Simulation summary

| Crystal | Symmetry | Functional | Cell volume per atom [Å³ per atom] |
|---|---|---|---|
| Ba2SmMgN3 | P21 | r2SCAN | 19.6 |
| RuSTe | Pca21, orthorhombic | r2SCAN+rVV10 | 18.4 |